First-principles data

| crystal | symmetry | functional | bulk modulus K [GPa] |
|---|---|---|---|
| RbCuFeP2O8 | #14 | r2SCAN+U | 83 |
| O3-CoNaO2 | #166 | r2SCAN+U | 159 |
| AlNiAgF6 | #163 | r2SCAN+U | 63 |
| Co5V4 | #139 | r2SCAN meta-GGA | 189 |
| Al7Ag2Ca3 | #166 | r2SCAN meta-GGA | 70 |
| PdMoTiZr | #216 | r2SCAN meta-GGA | 169 |
| iridarsenite (IrAs2) | #14 | r2SCAN meta-GGA | 168 |
| FeBaB | #129 | r2SCAN+rVV10 | 38 |
| CuRh4Ca2As3 | #115 | r2SCAN meta-GGA | 133 |
| Ag5F7 | #2 | r2SCAN meta-GGA | 65 |
| Al2Cu4MgSc | #123 | r2SCAN meta-GGA | 111 |
| NdCuSb2 | P4/nmm | r2SCAN meta-GGA | 74 |